Computed values

SnReTe4 (P2/m, no. 10) by optB88-vdW -> ΔHf 0.08 eV/atom
SiGe7 (Cm) by GGA-PBEsol -> ΔHf 0.02 eV/atom
Zn3Hg2S4Te (Imm2) by r²SCAN -> ΔHf -0.57 eV/atom
HoTlSe2 (R-3m) by r²SCAN -> ΔHf -1.66 eV/atom
YAgCuZn (F-43m, no. 216) by PET-OMat-S (machine-learned potential) -> ΔHf -0.20 eV/atom
Pb3Hg3S2Se4 (Cm, no. 8) by LDA (remark: doubtful: it includes the strain energy of another functional's geometry) -> ΔHf -0.27 eV/atom
NiCu (Pm-3m, no. 221) by RPA@PBEsol (remark: doubtful: it includes the strain energy of another functional's geometry) -> ΔHf 0.10 eV/atom
Ti3AlN2 MAX phase by HSE -> ΔHf -1.46 eV/atom